Computed values

Compound; Case; Theory; Remark; Result
O atom adsorbed on the clean Co(0001) surface; coverage 1.19 per nm²; rev-vdW-DF2; the same calculation in r2SCAN+rVV10 missed its lab check; "adsorption energy (negative if bound) -5.83 eV; adsorption energy (against half a free O2 molecule) -2.74 eV"
AlN(0001), with three F for every four top Al atoms; band of the Al-F stretch of F bonded to Al (3 modes per cell), 1.0 nm² cell; rev-vdW-DF2; "not checked against measurements; the slab has an unscreened polarization field"; infrared intensity (per cell, field normal to the surface) 140 km/mol
(100) boundary between ferroelectric domains with polarizations 180° apart in tetragonal BaTiO₃; at -1% biaxial strain across the polar axis; r²SCAN; the same calculation in r2SCAN+rVV10 missed its lab check; wall width 2ξ of a tanh profile 2.2 Å
bare α-Al2O3(0001); "C atom (in C9H24HfN3; bonded to 2 H, N and C; C-N 1.49 Å, C-C 1.52 Å; one of 2 alike) of the adsorbed product of the step Hf(NEtMe)4 → Hf(NEtMe)3* + NEtMe*, coverage 0.73 per nm²"; r2SCAN+rVV10; the product may have lower forms; "shortest bond length C-H 1.09 Å; longest bond length C-H 1.10 Å; height above the adsorbate-free surface's top heavy atom 2.9 Å"
SrHfO₃ (perovskite, 8 f.u.) with Sc-for-Hf substitution (×1) and interstitial H (×1); lowest arrangement found, stress-free, space group P1, pseudocubic axes a ≤ b ≤ c; PBEsol; the same calculation in r2SCAN+rVV10 missed its lab check; "soft-mode frequency along a 217 cm-1; soft-mode frequency along b 234 cm-1; soft-mode frequency along c 121 cm-1; soft-mode share of the ionic permittivity along a 0.20; soft-mode share of the ionic permittivity along b 0.13; soft-mode share of the ionic permittivity along c 0.12"
cleavage of the SiFBrI–H bond in gas-phase SiHFBrI; -; PBE0-D3(BJ)//ωB97X-D3(BJ); not checked against measurements; bond dissociation energy at 0 K 3.59 eV
breaking of the silicon-silicon bond in Si(OH)₃-SiH₃ (a molecular model of silicon) by liquid water; 2 further explicit waters, in pure water, associative path; r2SCAN-D4/SMD//B3LYP-D4; "this method missed its lab check; the change with temperature is unreliable"; "log10 of the Eyring rate per bond in s⁻¹ (80 °C, in pure water) -1.3; log10 of the Eyring rate per bond in s⁻¹ (160 °C, in pure water) -0.1"
gas-phase dissociation TiCl3(OtBu) → TiCl2(OtBu) + Cl; -; ωB97M-V//ωB97X-D3(BJ); not checked against measurements; bond dissociation energy at 0 K 3.83 eV